Computed values

Ba2RuZnO6 [No. 225] | optB86b-vdW (remark: not the ground state) | magnetic moment: 0.2 μB/atom
TiTaRe2Mo4 [R-3m] | MS-PBEl | density of states within about 0.2 eV of the Fermi level: 0.417 states/eV per atom
ordered PbSnSe0.5S0.5Te [No. 6] | PBEsol | volume: 29 Å³/atom
Ba3Ca3Bi2SbH3 [No. 155] | HSE06 (remark: without LO-TO splitting) | highest zone-center phonon: 773 cm-1
Ag2AlGaS3Te [P1] | r2SCAN | highest zone-centre vibration of the computed cell: 423.3 cm⁻¹ | energy of mixing from Ag2Al2S3Te and Ag2Ga2S3Te in the C2 structure: 0.899 meV/atom
YO2 [C2/m] | HSE06 | calculated band gap: 5.8 eV
TaWCoRu5 [No. 71] | PET-OMat-S (machine-learned potential) | bulk modulus: 271 GPa
Sc2InN3 [Immm], +1.6% biaxial strain in the (010) plane, other dimensions held | r2SCAN | energy relative to the unstrained cell: 7.997 meV/atom | mean in-plane stress, positive in tension: 6.880 GPa